At the HSE06 (partly with r²SCAN force constants) + T-matrix and Boltzmann transport level, Pt on Si's site in 3C-SiC (F-43m) (charge +2, no free-carrier scattering, 1e20 defects/cm³) (remark: the same calculation in r2SCAN missed its lab check on dopants that give free carriers; the defect's scattering is probably a little low; from a small supercell, whose images affect the defect strongly) shows a lattice thermal conductivity at 300 K with a boundary scattering length of 20 nm of 30.8 W/m·K, a lattice thermal conductivity at 300 K with a boundary scattering length of 100 nm of 67.6 W/m·K and a lattice thermal conductivity at 300 K with a boundary scattering length of 1000 nm of 104 W/m·K.